First-principles data

With r2SCAN with a full core hole, we obtain for an O atom (of a hydroxyl; neighbours Zn at 1.98 Å (which has 4 O), In at 2.17 Å (5 O), Zn at 2.33 Å (5 O); H at 0.996 Å; 1.0 Å from the defect) at interstitial H (charge +1; as a hydroxyl; nearest metals Zn at 2.5 Å, In at 2.6 Å, Zn at 2.6 Å, Zn at 2.6 Å and Zn at 2.6 Å) in non-crystalline In-Zn oxide of metal composition In:Zn = 1:3 (spectrum broadened by 1 eV, photon energies calibrated using the experimental ZnO peak) (remark: such values missed their lab check; a learned potential made the glass) an O K-edge absorption threshold (taken at a cross-section of 0.25 Mb) of 533.50 eV, a centre of gravity of the oxygen K-edge X-ray absorption spectrum over 528–548 eV of 539.34 eV, an E_peak (O K-edge XAS, peak 1 of 2) of 535.1 eV and an energy of the 2nd of 2 peaks in the O K-edge XANES of 539.0 eV.
Calculations on an In atom (bonded to 5 O at 2.08 to 2.22 Å) in amorphous In-Ga-Zn-O (In:Ga:Zn = 5:1:6) (pristine structure from quench run 2) with LAK on r2SCAN geometries (remark: such values missed their lab check, which had only other elements; a learned potential made the glass) yield a ¹¹⁵In NQCC (C_Q) of -170 MHz.
With r2SCAN+rVV10, we obtain for single Mo atom on unsupported 1H-phase WSe2 monolayer with a W vacancy and three of the Se atoms bonded to it also missing, cut from the upper face (remark: not checked against measurements; leaving the opening costs more) an out-of-plane migration barrier through the layer, starting at the deepest site of 1.30 eV.
Calculations on gaseous TiCl(OH)3⁺ (doublet, cation of: chlorotrihydroxotitanium) with ωB97X-D3(BJ) yield an interatomic distance d(Ti-Cl) of 2.297 Å, a shortest centre–ligand Ti–O bond distance of 1.717 Å, a longest Ti–O distance from the central atom to a ligand of 1.860 Å, a smallest chlorine–titanium–oxygen angle of 71 degrees, a largest angle subtended at Ti by Cl and O of 116 degrees and a minimum O-Ti-O angle of 114 degrees.
With rev-vdW-DF2//r2SCAN+rVV10, we obtain for the reaction Hf(NMe3)2* + 4 Cl* → Hf vacancy + HfCl4(NMe3)2(g) at a top Hf atom (originally bonded to 4 O and 3 Cl) on chlorinated monoclinic HfO2(-111) surface at a Cl coverage of 9.2 nm⁻² (A = 1.31 nm² per surface cell) (remark: not checked against measurements; a state may be metastable; includes the strain of a crowded layer; may include a rearrangement of the surface) an energy to desorb the etch product of 1.37 eV.
Calculations on a missing indium atom in cubic In2O3 (In site, CN = 6 (O), d_avg = 2.19 Å, M = 3 μB (q = +2), 2 μB (q = +1)) with HSE06 (remark: the same atoms are lower as another defect; the spin is unsure) yield a total mass-weighted distortion ΔQ (+2/+1) of 2.92 amu^½ Å and a ΔR_max between charge states +2 and +1 of 0.17 Å.
With transition-state theory on r2SCAN+rVV10, we obtain for MoCl5 adsorbed on a full inhibitor layer of acetic acid (bound by AcOH → C2H3O2* + ½ H2; 7.4 per nm²), less one molecule per cell, on clean (110) facet of W (slab cell with a surface area of 1.48 nm²) (remark: not checked against measurements; each molecule is taken to wait as the bound ion; the adsorbed precursor is ionized, so this holds only at about one per cell; with estimated vibrations) an activation energy for molecular desorption from the Arrhenius equation at 400 °C of 1.92 eV, a log10 of the desorption prefactor of the molecularly adsorbed species in s⁻¹ at 400 °C of 16.8, a log10(k_des/s⁻¹) for molecular desorption at 250 °C of -1.7, a log10(k_des/s⁻¹) for molecular desorption at 400 °C of 2.5 and a log10(k_des/s⁻¹) for molecular desorption at 550 °C of 5.1.
Calculations on the elementary step CHNH* + * → HCN* + H* on Co(0001) with harmonic transition-state theory on r2SCAN+rVV10//rev-vdW-DF2 (remark: the same calculation in rev-vdW-DF2 missed its lab check on barriers) yield a log10(k_f/s⁻¹) at 200 °C of 1.5, a log10(k_f/s⁻¹) at 300 °C of 3.6, a log10(k_f/s⁻¹) at 400 °C of 5.0 and a log10 of the reverse reaction rate per site in s⁻¹ at unit coverages and 300 °C of -0.9.
With r²SCAN, we obtain for an O atom (bonded to 1 In, 1 Ga and 1 Zn; 2.87 Å from the defect) at interstitial H (charge -1; as H on metal; nearest metals Zn at 1.6 Å, In at 2.1 Å, Ga at 2.4 Å, Ga at 3.1 Å and Ga at 3.2 Å) in amorphous In-Ga-Zn-O (In:Ga:Zn = 1:3:2) (remark: not checked against measurements; a learned potential made the glass; usually not the lowest form at this charge; includes a lasting rearrangement of the glass; without the cell's charged background, about 0.2 eV higher per unit of positive charge; with the core hole its sign may differ) an initial-state O 1s binding energy relative to the average for oxygen in the defect-free film of -0.04 eV and an O 1s binding energy shift without final-state effects, relative to the same atom in the absence of the defect of 0.14 eV.
Calculations on a C atom (bonded to 3 H and In) of intact adsorbed InMe3 on clean AlN(10-10) (1.08 nm⁻² coverage) with r2SCAN ΔSCF on r2SCAN+rVV10 geometries (remark: not checked against measurements; partly dissociated, with a bond stretched by over 18%; at best metastable, as a reacted form is lower) yield a C 1s core-level shift (CLS) referenced to C with 3 H and one In as bonded neighbors in the free TMIn molecule of -0.20 eV, an initial-state part of the C 1s shift (relative to C bonded to 3 H and In in gaseous InMe3) of 1.01 eV and a final-state (screening) part of the C 1s shift (relative to C bonded to 3 H and In in gaseous InMe3) of -1.21 eV.
With rev-vdW-DF2, we obtain for HCOOH(ads) → COOH(ads) + H(ads) on Mo(110) at a Cl precoverage of 5.3 nm⁻² (lateral cell area: 1.12 nm²) (remark: this method missed its lab check on clean surfaces' barriers; the layer rearranges into a higher form than its reference, and a lower one may exist; the barrier may be too high, as the path starts above the reactants' lowest state) an E_a from the adsorbed reactant of 0.33 eV.
With HISS, we obtain for H interstitial defect in a low-density amorphous InGaZnO4 network (5.24 g cm⁻³) (168-atom supercell, sample 5, E_F at the CBM, referenced to ½H2) (remark: a learned potential made the glass; not checked against measurements) a defect formation energy at the lowest-energy site, q = +1 of -0.61 eV, a lowest formation energy over sites at charge -1, considering only hydride configurations at -1 of 0.17 eV and a formation energy of the charge -1 defect at its most stable site as an OH group with two electrons trapped alongside of -0.49 eV.
With transition-state theory with Eckart tunneling on ωB97M-V//ωB97X-D3(BJ), we obtain for the gas-phase reaction ZrCl4 + HI → ZrCl3I + HCl (remark: this method missed its lab check on rates) a log₁₀ of the second-order rate constant (cm³ molecule⁻¹ s⁻¹) in the infinite-pressure limit at 100 °C of -18.8, a log₁₀ of the second-order rate constant (cm³ molecule⁻¹ s⁻¹) in the infinite-pressure limit at 200 °C of -17.5, a log₁₀ of the second-order rate constant (cm³ molecule⁻¹ s⁻¹) in the infinite-pressure limit at 300 °C of -16.6 and a log₁₀ of the second-order rate constant (cm³ molecule⁻¹ s⁻¹) in the infinite-pressure limit at 400 °C of -16.0.
Calculations on a Si atom (bonded to 1 O at 1.61 Å, 2 C at 1.86 to 1.88 Å and 1 Si at 2.17 Å; bonded to the added Si; 0.6 Å into the 4H-SiC from the interface at the Si face (0001) of 4H-SiC) at Si on C's site (charge 0; 1.1 Å into the 4H-SiC from the interface at the Si face (0001) of 4H-SiC) in a stack of SiO2 on polar 4H-SiC surfaces with PBEsol ΔSCF on HSE06 geometries (remark: atoms' shifts narrowly missed their lab check; one small model of the interface; the frozen core made Si's shifts 12% too large in test molecules) yield a shift in the silicon 2p core-electron binding energy from its mean inside the pristine 4H-SiC of -0.10 eV, a silicon 2p chemical shift excluding final-state screening, referred to the average photoemission line inside the defect-free SiC (4H polytype) of -0.28 eV and a screening term in ΔE_B(Si 2p), with the mean line inside the defect-free 4H-SiC taken as zero of 0.18 eV.
Calculations on the reaction Ru(tmm)(CO)3 → Ru(tmm)(CO)2* + CO* (Ru(tmm)(CO)3 = tricarbonyl(trimethylenemethane)ruthenium) at a full inhibitor layer of pyridine (bound by pyridine → C5H4N* + ½ H2; 4.5 per nm²), less one molecule per cell, on clean TiN(100) (1.78 nm² slab cell, gas phase at 10 Pa) with transition-state theory on rev-vdW-DF2//r2SCAN+rVV10 (remark: not checked against measurements; with estimated vibrations) yield an Arrhenius activation energy of the surface reaction starting from the adsorbed state at 250 °C of 1.87 eV, a log10 of the rate constant from the adsorbed state in s⁻¹ at 250 °C of -6.7, a log10 of the backward rate constant (s⁻¹) at 250 °C of 0.6 and a log10 of forward reaction events per site per second at 250 °C, disregarding the reverse reaction of -17.4.
Calculations on one added water molecule (whole or as two hydroxyls) in amorphous In-Ga oxide (In:Ga = 2:1) (at a site beside a void where it rests at charge 0 as two hydroxyls, with O bonded to Ga at 1.86 Å, In at 2.16 Å, and O bonded to Ga at 1.87 Å, In at 2.17 Å, Fermi level at the conduction band minimum, against water vapour) with DD-PBE0 (remark: a learned potential made the glass; not checked against measurements, and a related check on crystals missed; without dispersion; one site in one model) yield a formation energy of the defect in the 0 charge state of -0.68 eV.
Calculations on O_i near the a-HfO2/a-InGaZn4O7 interface (distance to interface 1 = 1.2 Å, in a-HfO2, CN(O) = 2 at q = +2, CN(Hf) = 2 and CN(Zn) = 1 at q = -2) with HISS (remark: one site in one model; a metastable level in HSE06; the glass itself may hold the carrier; the defect moves or rebonds away from this site; the same calculation in HSE06 missed its lab check) yield a trap energy E_T − E_V for the +1/0 transition, with respect to the a-InGaZn4O7 valence band of 0.80 eV and a trap energy E_T − E_V for the 0/-1 transition, with respect to the a-InGaZn4O7 valence band of 2.88 eV.
With rev-vdW-DF2, we obtain for a 5-atom Cu cluster on bare α-MoO3(010) (lowest form found, unreacted with the surface) (remark: the same calculation in r2SCAN+rVV10 missed its lab check; may include a change of the surface itself) a binding energy per atom relative to isolated adatoms (positive = bound) of -0.08 eV, an energy cost of splitting off one atom as an isolated adatom of -0.70 eV, an E_form per atom (vs. bulk metal) of 0.97 eV, an average energy per atom needed to remove all atoms of the cluster from the surface to vacuum as free atoms of 2.63 eV and a reaction energy for dissociation into adsorbed fragments of 3 and 2 atoms of -0.24 eV.
With rev-vdW-DF2, we obtain for the transition state for C diffusion into Ta(110) (between the most stable adsorbed and absorbed (≤ 2.15 Å deep) states of C, at 1.6 atoms/nm²) a C vibrational frequency (lower of two transverse modes, frozen lattice) of 552 cm⁻¹ and a higher frequency of the two C modes orthogonal to the reaction coordinate in a rigid host of 613 cm⁻¹.
Calculations on the gas-phase addition of NH3 to MoO2Cl2 to form MoO(NH2)(OH)Cl2 with transition-state theory with Eckart tunneling on ωB97M-V//ωB97X-D3(BJ) (remark: not checked against measurements; may be far slower at low pressure) yield a log₁₀ of the second-order rate constant (cm³ molecule⁻¹ s⁻¹) in the infinite-pressure limit at 100 °C of -27.6, a log₁₀ of the second-order rate constant (cm³ molecule⁻¹ s⁻¹) in the infinite-pressure limit at 200 °C of -24.7, a log₁₀ of the second-order rate constant (cm³ molecule⁻¹ s⁻¹) in the infinite-pressure limit at 300 °C of -22.8 and a log₁₀ of the second-order rate constant (cm³ molecule⁻¹ s⁻¹) in the infinite-pressure limit at 400 °C of -21.3.
With RPBE//rev-vdW-DF2, we obtain for an adlayer of CH2CHCH2 on Si-terminated MnP-type RhSi(011) (axes b < a < c) (1.58 nm² cell) (remark: not checked against measurements) an adsorbate formation energy averaged over the layer, 6.3 nm⁻², with chemical potentials set by CH4(g) and H2(g) of 3.84 eV and an adsorbate formation energy averaged over the layer, 7.6 nm⁻², with chemical potentials set by CH4(g) and H2(g) of 4.28 eV.
Calculations on a coherent epitaxial Pt film on W(110) with GGA-PBEsol (remark: the same calculation in r2SCAN+rVV10 missed its lab check on wetting) yield a wetting energy per atom for monolayer 1 (relative to unstrained bulk metal, negative if wetting is favorable) of -1.03 eV, an energy change per atom on transferring metal from its unstrained bulk to monolayer 2 of 0.05 eV, an energy change per atom on transferring metal from its unstrained bulk to monolayer 3 of 0.20 eV, a γ(1 ML/substrate) − γ(bare substrate), with μ_metal = E_bulk of -2.34 J/m^2 and a ΔE_bury per atom (first ML beneath one substrate layer) of 0.95 eV.
With r2SCAN-D4//ωB97X-D3(BJ), we obtain for the gas-phase dissociative electron attachment e⁻ + TiCl3(NHtBu) → TiCl2(NHtBu)⁻ + Cl (remark: not checked against measurements) a thermochemical threshold at 0 K of 3.27 eV.
With r2SCAN ΔSCF on HSE06 geometries, we obtain for an O atom (bonded to 2 Si at 1.61 to 1.64 Å with an angle of 125°; 2.4 Å into the amorphous SiO2 from the SiO2/HfO2 interface nearest the channel's lower face) in a stack of HfO2/SiO2 on a (001)-oriented silicon substrate (remark: atoms' shifts narrowly missed their lab check; one small model of the interface) an O 1s core-level shift (CLS) from the average BE inside the amorphous SiO2 covering the channel's upper face of -0.25 eV.
Calculations on AlMe3 adsorbed on GaN(0001), with three Cl for every four top Ga atoms (adsorbed as the whole molecule, 0.95 per square nanometre) with HSE06-D3//r2SCAN+rVV10 (remark: not checked against measurements; the slab has an unscreened polarization field; at best metastable, as a reacted form is lower in r2SCAN+rVV10; a bond of the surface opens) yield a ΔE_ads relative to ½ Al2(CH3)6(g) of -0.58 eV.
Calculations on gaseous WHF4⁻ (triplet, anion of: tetrafluorohydridotungsten) with ωB97X-D3(BJ) yield a net atomic charge of tungsten in the Hirshfeld scheme of 0.42 e, a net atomic charge of hydrogen in the Hirshfeld scheme of -0.12 e, a Hirshfeld partial charge on each fluorine atom of -0.33 e, a Hirshfeld spin density on W of 1.67, a Hirshfeld spin density on H of 0.04 and a Hirshfeld spin population per F atom of 0.07.
With harmonic transition-state theory on RPBE//rev-vdW-DF2, we obtain for cyclo[CCCH2CHCHCCHCH](ads) + O(ads) → cyclo[CCCHCHCCHCHCH](ads) + OH(ads) on Rh(111) a base-10 logarithm of the per-site forward rate constant in s⁻¹ at 200 °C and unit coverages of 1.8, a base-10 logarithm of the per-site forward rate constant in s⁻¹ at 300 °C and unit coverages of 3.9, a base-10 logarithm of the per-site forward rate constant in s⁻¹ at 400 °C and unit coverages of 5.3 and a log10 of the reverse reaction rate per site in s⁻¹ at unit coverages and 300 °C of 3.3.
Calculations on a C atom (in C2H6Al; bonded to 3 H and Al; one of 2 alike) of reacted AlHMe2 (inserted into a surface Si-Si bond) on H/Si(100)-(2×1) (1 ML, one H per dimer atom) (0.85 nm⁻² coverage) with HSE06 ΔSCF on r2SCAN+rVV10 geometries (remark: not checked against measurements; other products may be lower) yield a core-level C 1s binding-energy shift (relative to C bonded to 3 H and Al in gaseous AlHMe2) of -1.65 eV.
With LDA, we obtain for t-phase ZrO2 (P42/nmc) with 3.12% Ba (cation-site basis) and 1.56% compensating O vacancies (O-site basis) (coherent with the (111) plane of the polar phase at -2% biaxial strain, in its own most stable orientation, one SQS supercell (Zr31BaO63)) (remark: the same calculation in r2SCAN+rVV10 missed its lab check; the tetragonal cell is distorted, and is tetragonal only on average) a film energy relative to the polar orthorhombic phase (Pca2_1) film of -15.1 meV per formula unit.
Calculations on a Sn atom (in a molecule with no bond to the surface; bonded to 4 N) of intact adsorbed Sn(NMe2)4 on a-SiO2 (4.1 OH/nm²) (0.69 nm⁻² coverage) with r2SCAN ΔSCF on r2SCAN+rVV10 geometries (remark: its lab check passed, but had no case like this; one small patch, and a learned potential made the glass; the surface is metastable, as it has a lower form; its calibration, in a metal, may not carry over; at best metastable, as a reacted form is lower) yield a Sn 3d5/2 BE (vs. E_vac of the adsorbate-free surface, one-point calibration to experiment) of 492.40 eV.
With transition-state theory on rev-vdW-DF2//r2SCAN+rVV10, we obtain for the reaction GeH4(g) → GeH3* + H* (dissociative adsorption; GeH3 goes to the Ge atom and H to the Si atom) at the two atoms of one dimer (bare Ge and bare Si) on clean Ge(001)-(2×1) surface (lateral cell area of 2.56 nm²) (remark: r2SCAN+rVV10 missed its lab check on barriers) a log10 of the rate in s⁻¹ per unoccupied site for gas-phase reactant at 1 Torr crossing the barrier at 300 °C of 1.2, a log10 of the rate in s⁻¹ per unoccupied site for gas-phase reactant at 1 Torr crossing the barrier at 400 °C of 1.5, a log10 of the rate in s⁻¹ per unoccupied site for gas-phase reactant at 1 Torr crossing the barrier at 500 °C of 1.7, a base-10 logarithm of the rate constant (s⁻¹) at 300 °C, with the adsorbed state as the initial state of 8.4, a base-10 logarithm of the rate constant (s⁻¹) at 400 °C, with the adsorbed state as the initial state of 9.0 and a base-10 logarithm of the rate constant (s⁻¹) at 500 °C, with the adsorbed state as the initial state of 9.4.
With PW6B95-D3(BJ)//ωB97X-D3(BJ), we obtain for the gas-phase oxidative addition NiCl2 + Si2H6 → Ni(SiH3)2Cl2 (remark: the same calculation in ωB97M-V missed its lab check on transition metals' reaction enthalpies) a ΔH of reaction at 298 K of -20.3 kJ mol⁻¹.